DFT results

| compound | space group | case | method | remark | result |
|---|---|---|---|---|---|
| HfO<sub>2</sub>(001) (monoclinic, clean surface) | - | surface Hf atom (bonded to 5 O and H, and to Si of the adsorbate; 0.9 Å below the adsorbate-free surface's top heavy atom) beside intact adsorbed SiHMe3, surface concentration Γ = 0.95 nm⁻² | r2SCAN on r2SCAN+rVV10 geometries | the surface is metastable, as it has a lower form; at best metastable, as a reacted form is lower | Bader charge of Hf (ground state) 2.57 e; Bader charge of Hf (with the core hole, counting its charge) 2.69 e |
| clean W(110) | - | band of the Mo-O stretch of O bonded to Mo and W (one mode per cell) at the reacting site after the step MoOCl4 → MoOCl3* + Cl*, cell area 1.1 nm² | r2SCAN+rVV10 | not checked against measurements; the product may have lower forms | infrared intensity (per cell, field normal to the surface) 0.3 km/mol |
| α-cristobalite SiO2(101) with 4.9 single silanols per nm² | - | reaction O-Ge(OEt)3* + Te(SiMe3)2 → O-Ge(OEt)2(Te(SiMe3))* + SiMe3(OEt) (ligand swap with a co-reactant; following O-H* + Ge(OEt)4 → O-Ge(OEt)3* + EtOH; the grafted Ge is bonded to one O of the surface), 1.63 nm² cell | rev-vdW-DF2//r2SCAN+rVV10 | not checked against measurements | activation barrier (from the adsorbed state) 1.19 eV; transition-state energy (relative to the separated reactants) 0.56 eV; reverse barrier (from the adsorbed products) 1.94 eV; overall barrier (largest rise from any state to a later one, desorption included) 1.19 eV |
| Zr in place of Hf at the 180° domain wall on (010) in polar orthorhombic (Pca21) Hf0.5Zr0.5O2 | - | with the tetragonal pattern kept and the polar layers in register, cations ordered in planes that alternate along c, at -2% biaxial strain across the polar axis, charge 0, defect at (0, 0, 0) of the non-polar parent's cell, one defect per 53 Å² of wall, wall moving with oxygen staying in its cation tetrahedron | LDA on r2SCAN+rVV10 geometries | not checked against measurements | highest overall climb for the wall to pass the defect (easier direction) 0.283 eV; highest overall climb for the wall to pass the defect (harder direction) 0.291 eV |
| bare WC(0001), ending in W | - | ordered monolayer of the phosphonic acid C4H11O3P (R-PO(OH)2 → RPO3H* + ½ H2, R = butyl), areal density 3.42 nm⁻², 1-molecule supercell | r2SCAN+rVV10 on rev-vdW-DF2 geometries | this kind of calculation missed its lab check; such changes were mostly too negative | change in work function on coating -2.76 eV |
| H<sub>2</sub>* → 2 H* on silicon-terminated tetragonal WSi<sub>2</sub>(112) precovered with 12.1 oxygen atoms per square nanometre | - | surface cell area 1.24 nm² | r2SCAN+rVV10//rev-vdW-DF2 | the same calculation in rev-vdW-DF2 missed its lab check on clean surfaces' barriers; the surface itself rearranges; the layer rearranges into a higher form than its reference, and a lower one may exist; the barrier may be too high, as the path starts above the reactants' lowest state; may include a further rebuilding of the surface; the products may have a lower form, or attract | reverse activation barrier from the separately adsorbed products 1.29 eV |
| amorphous ternary oxide containing indium and gallium in a mole ratio of 1 to 1 | - | O atom (bonded to 2 In and 1 Ga; 3.91 Å from the defect) at interstitial H (charge -1; as a hydroxyl; nearest metals In at 2.4 Å, Ga at 2.6 Å, In at 2.8 Å, Ga at 3.1 Å and Ga at 3.3 Å) | HSE06 on r2SCAN geometries | such values missed their lab check; a learned potential made the glass; metals trap two of the electrons, and in HSE06 such forms are almost never as stable as charge +1 | quadrupole coupling C_Q of ¹⁷O 5.96 MHz |
| intermediate of the Hf(OH)<sub>3</sub>-OHf(OH)<sub>3</sub> + F⁻ reaction (Hf–O cleavage, aqueous, HfO<sub>2</sub> cluster model) | - | 6 further explicit waters, etchant at 1 mol/L, a path on which the metal first binds the new group; at this point: with the bond whole and a new group other than water on the metal | B3LYP-D4/C-PCM | - | Hf-O distance (bond to the leaving group) 2.188 Å; Hf-F distance (new bond) 2.028 Å; angle between the new bond and the bond to the leaving group 86 degrees |
| orthorhombic IrSi | #62 | MnP prototype, b < a < c setting, pure shear stress on (101) along [010], other strains free to relax | PBEsol | past the first instability in r2SCAN | true shear stress (at 17.5% shear strain) 11.7 GPa; true shear stress (at 21% shear strain) 8.16 GPa |
| cubic BN | - | Be<sub>B</sub>–V<sub>N</sub> center, most stable configuration of each charge state | HSE06 | not checked against measurements | transition level above the valence band top at a hydrostatic volume change of -1.5% (+1/0) 0.982 eV; transition level above the valence band top at a hydrostatic volume change of +1.5% (+1/0) 1.212 eV; transition level above the valence band top at -2% biaxial strain in the (001) plane in the most favourable orientation (+1/0) 0.761 eV; transition level above the valence band top at +2% biaxial strain in the (001) plane in the most favourable orientation (+1/0) 1.161 eV; transition level above the valence band top at -1% strain under uniaxial stress along [110] in the most favourable orientation (+1/0) 1.000 eV; transition level above the valence band top at +1% strain under uniaxial stress along [110] in the most favourable orientation (+1/0) 1.125 eV |
| amorphous Si3N4 with 4.3 F and 4.3 NH per nm² | - | surface Si atom (bonded to 4 N, and to N of the adsorbate; 1.5 Å below the adsorbate-free surface's top heavy atom) beside intact adsorbed HNMe2, coverage 0.86 per nm² | PBEsol ΔSCF on r2SCAN+rVV10 geometries | its lab check passed, but had no case like this; one small patch, and a learned potential made the glass; the surface is metastable, as it has a lower form | core-level Si 2p3/2 binding energy (from the vacuum level of the adsorbate-free surface, calibrated to one measured line) 106.90 eV; core-level Si 2p3/2 binding-energy shift (relative to the substrate's own line) 0.04 eV |
| dissociation of adsorbed SiCl<sub>2</sub>F into adsorbed SiClF and Cl on the Co/Si-terminated CoSi<sub>2</sub>(110) surface | - | - | rev-vdW-DF2 | not checked against measurements | reaction energy (each species adsorbed separately) 0.05 eV |